Ba3Ag4As4 (space group Immm); r²SCAN+rVV10; imaginary part of the interband dielectric function at 0.5 eV 4.4; imaginary part of the interband dielectric function at 0.75 eV 4.9; imaginary part of the interband dielectric function at 1 eV 6.0; imaginary part of the interband dielectric function at 1.25 eV 7.6; imaginary part of the interband dielectric function at 1.5 eV 7.2; imaginary part of the interband dielectric function at 2 eV 7.5
AgAu2Ca3 (space group #123); r2SCAN; Ca 3d projected DOS at the Fermi level (states/eV per Ca atom) 0.73; Ag 4d projected DOS at the Fermi level (states/eV per Ag atom) 0.030; Au 5d projected DOS at the Fermi level (states/eV per Au atom) 0.049